Simulation summary

When Sr$_3$ZrTi$_2$O$_9$ [Cmmm] is calculated with r²SCAN, the hole mass (harmonic mean over directions) is 1.361 m_e.
When BaCaF$_4$ [P4/mmm] is calculated with LDA (remark: doubtful), the hole mass (harmonic mean over directions) is 2.342 m_e.
When Rb2S3 [Cmc21] (on the lattice of Cs2S3) is calculated with PBEsol, the hole mass (harmonic mean over directions) is 3.730 m_e.
We ran r2SCAN+rVV10 on YAl4N5 [I4/mmm] and found that its hole mass (harmonic mean over directions) is 0.325 m_e.
When cubic cesium antimonide [Fm$\bar{3}$m] (under an applied pressure of 1 GPa) is calculated with PBE, the hole mass (harmonic mean over directions) is 0.590 m_e.
We ran revPBE on CaAl$_2$HfO$_6$ [Imm2] and found that its hole mass (harmonic mean over directions) is 1.201 m_e.
We ran optB88-vdW on Sn$_5$ZnO$_6$ [P4mm] and found that its hole mass (harmonic mean over directions) is 1.401 m_e.
When beta-BiI [C2/m] (+2.4% biaxial strain in the (100) plane) is calculated with r2SCAN+D3(BJ) (remark: doubtful), the hole mass (harmonic mean over directions) is 0.402 m_e.
We ran r²SCAN on zinc-blende gallium nitride and found that its hole mass (harmonic mean over directions) is 0.380 m_e. When GaN (hexagonal, P63mc) is measured, the hole mass is 0.6 m_e (298 K).
When Ge$_3$Si$_7$ [R3m] ((010) biaxial strain, ε = -0.8%) is calculated with GFN1-xTB (tight binding) (remark: doubtful: the gap is so narrow that the bands may be inverted), the hole mass (harmonic mean over directions) is 0.206 m_e.
We ran PBEsol on zinc sulfide [P6$_3$mc] (under biaxial strain of +4.5% in the (0001) plane, other dimensions fixed) and found that its hole mass (harmonic mean over directions) is 0.363 m_e, its energy relative to the unstrained cell is 39.57 meV/atom and its mean in-plane stress, positive in tension is 7.011 GPa. Measurements on unstrained ZnS (phase not stated) find a hole mass of 0.59 m_e.
We ran rev-vdW-DF2 on KLiTa$_2$O$_6$ [R3] and found that its hole mass (harmonic mean over directions) is 1.546 m_e.